Calculated properties

With r²SCAN + SOC, we obtain for trigonal GdAg₂InO₄ (P3̄m1) an orbital moments (spins along [−0.06 −0.13 1], Gd) of 0.018 μB and an orbital moments (spins along a, Gd) of 0.016 μB.
Calculations on tetragonal Mn₂Co₂RhPtAl₂ (P4̄m2) with r²SCAN + SOC yield an orbital moments (spins along c, Mn) of 0.023 μB and an orbital moments (spins along a, Mn) of 0.024 μB.
With r²SCAN + SOC, we obtain for orthorhombic Ti₃MnB₄ (Pmmm) an orbital moments (spins along b, Mn) of 0.010 μB and an orbital moments (spins along c, Mn) of 0.010 μB.
Calculations on huntite-type GAB with r²SCAN + SOC yield an orbital moments (spins along c, Gd) of 0.014 μB and an orbital moments (spins along a, Gd) of 0.015 μB.
With r²SCAN + SOC, we obtain for monoclinic Co₃Ni₄Pt₂ (C2/m) an orbital moments (spins along [−0.03 0 1], Pt) of 0.110 μB and an orbital moments (spins along b, Pt) of 0.114 μB.
With r²SCAN + SOC, we obtain for orthorhombic MnAl₆ an orbital moments (spins along a, Mn) of 0.018 μB and an orbital moments (spins along b, Mn) of 0.018 μB.
Calculations on rhombohedral Nb₂Mn₃Pt (R3̄m) with r²SCAN + SOC yield an orbital moments (spins along [0.50 1 −0.17], Nb) of -0.004 μB and an orbital moments (spins along [0.50 1 −0.17], Mn) of 0.024 μB.
Calculations on ScCo2RhC (P4/mmm) with r²SCAN + SOC yield an orbital moments (spins along c, Co) of 0.038 μB.